Calculated properties

[HSE06] chalcopyrite MgSiP₂, -0.5% uniaxial strain parallel to [100]: strong-absorption onset (α = 10 μm⁻¹) = 3.554 eV, reflectance at 589 nm = 23.87 %, n at 589 nm = 2.911, extinction coefficient κ (λ = 589 nm) = 0.000, n at 193 nm = 2.325, extinction coefficient κ (λ = 193 nm) = 2.644
[HSE06] AgAlGeS₄ (C2): strong-absorption onset (α = 10 μm⁻¹) = 3.809 eV, reflectance at 589 nm = 17.69 %, n at 589 nm = 2.452, extinction coefficient κ (λ = 589 nm) = 0.000, n at 193 nm = 2.599, extinction coefficient κ (λ = 193 nm) = 1.421
[HLE17] LaTaN₂O (Fmmm), relaxed from Fmmm: strong-absorption onset (α = 10 μm⁻¹) = 1.478 eV, reflectance at 589 nm = 37.92 %, n at 589 nm = 3.630, extinction coefficient κ (λ = 589 nm) = 1.398, n at 193 nm = 2.289, extinction coefficient κ (λ = 193 nm) = 0.928
[QSGW] cotunnite HfO₂ (Pnma), +2% uniaxial strain parallel to [010]: strong-absorption onset (α = 10 μm⁻¹) = 7.338 eV, reflectance at 589 nm = 13.38 %, n at 589 nm = 2.154, extinction coefficient κ (λ = 589 nm) = 0.000, n at 193 nm = 2.567, extinction coefficient κ (λ = 193 nm) = 0.004; vs expt.: unstrained HfO2 (phase not stated): refractive index 1.95 (infrared)
[HSE06] Hg2Cd2S3Se (Pmm2): strong-absorption onset (α = 10 μm⁻¹) = 2.757 eV, reflectance at 589 nm = 18.73 %, n at 589 nm = 2.498, extinction coefficient κ (λ = 589 nm) = 0.245, n at 193 nm = 2.563, extinction coefficient κ (λ = 193 nm) = 1.359
[r²SCAN] FrK2AgAu2Bi2 (C2/m): strong-absorption onset (α = 10 μm⁻¹) = 1.626 eV, reflectance at 589 nm = 41.89 %, n at 589 nm = 3.976, extinction coefficient κ (λ = 589 nm) = 1.615, n at 193 nm = 1.193, extinction coefficient κ (λ = 193 nm) = 1.323
[HSEsol] Ga5H9 (I4mm), at 2 GPa: strong-absorption onset (α = 10 μm⁻¹) = 3.444 eV, reflectance at 589 nm = 17.09 %, n at 589 nm = 2.410, extinction coefficient κ (λ = 589 nm) = 0.000, n at 193 nm = 1.846, extinction coefficient κ (λ = 193 nm) = 1.583
[r²SCAN] Sn₃P₄ (P4̄3m): strong-absorption onset (α = 10 μm⁻¹) = 1.791 eV, reflectance at 589 nm = 40.98 %, n at 589 nm = 4.340, extinction coefficient κ (λ = 589 nm) = 0.949, n at 193 nm = 1.255, extinction coefficient κ (λ = 193 nm) = 2.573